- Zr2RuPd [P4/mmm], ruthenium-site cobalt, substitution level 1/8: r2SCAN density of states within about 0.4 eV of the Fermi level 0.797 states/eV per atom, spin polarisation near the Fermi level 1.22 %, net spin moment of the cell 1.455 μB, largest spin moment on one atom 1.692 μB
- MoAl12 [Im-3], molybdenum-site niobium, substitution level 1/4: HSE06 (remark: doubtful) density of states within about 0.4 eV of the Fermi level 0.289 states/eV per atom
- FeIr6Ga5 [C2/m]: optB88-vdW density of states within about 0.4 eV of the Fermi level 0.610 states/eV per atom, spin polarisation near the Fermi level -41.98 %, largest spin moment on one atom 3.146 μB
- SnSi3 [P3m1], tin-site germanium (site 2 of 2), substitution level 1/8: r2SCAN density of states within about 0.4 eV of the Fermi level 0.065 states/eV per atom
- Zr2V3W [R-3m], neutral vanadium antisite on the tungsten site, supercell size: 24 atoms: r2SCAN-L density of states within about 0.4 eV of the Fermi level 1.606 states/eV per atom
- Ca3Pd2 [R-3], neutral vacancy on the calcium sublattice (4-fold site), supercell size: 30 atoms: PBEsol density of states within about 0.4 eV of the Fermi level 0.434 states/eV per atom
- HfTa5C5 [C2/m]: HSE06 density of states within about 0.4 eV of the Fermi level 0.257 states/eV per atom
- Mo2Ru3Ni [P-6m2]: PBEsol density of states within about 0.4 eV of the Fermi level 1.164 states/eV per atom, spin polarisation near the Fermi level -2.66 %, largest spin moment on one atom 0.133 μB
- HfZr2MoN4 [P3m1], neutral Zr-on-Hf antisite, 32-atom cell: r2SCAN density of states within about 0.4 eV of the Fermi level 0.502 states/eV per atom
- Co6Ge2Si [P-62m]: HSE06 (remark: doubtful: the cell isn't fully relaxed) density of states within about 0.4 eV of the Fermi level 0.378 states/eV per atom, spin polarisation near the Fermi level -18.04 %, largest spin moment on one atom 1.849 μB
- TaS2, N substituting for S in a sheet, 12.5% N: r2SCAN+SOC density of states within about 0.4 eV of the Fermi level 0.375 states/eV per atom
- Ti4NbN4 [I4/m], neutral vacancy on the titanium sublattice, supercell size: 36 atoms: r2SCAN+SOC density of states within about 0.4 eV of the Fermi level 0.433 states/eV per atom
- BaY3Ru [P63/mmc], neutral vacancy on the ruthenium sublattice, supercell size: 30 atoms: r2SCAN density of states within about 0.4 eV of the Fermi level 1.005 states/eV per atom
- VMo3Ge5Si3 [Pm], neutral vacancy on the silicon sublattice (next to 2 Ge, 2 Mo and 2 V), supercell size: 24 atoms: HSE06 density of states within about 0.4 eV of the Fermi level 0.333 states/eV per atom
- Zr4ZnO2 [P21/m]: HISS density of states within about 0.4 eV of the Fermi level 0.372 states/eV per atom
- Zr2Al2Si2C5 [R-3m], Ga substituting for Al, 25% Ga: PBEsol density of states within about 0.4 eV of the Fermi level 0.141 states/eV per atom